DFT results

Crystal & Space group & Theory & Resistivity × MFP, worst axis [×10⁻¹⁶ Ω m²] \\
\hline
Zn7Ag2 & Cmcm, no. 63 & DFT-r2SCAN & 14.4 \\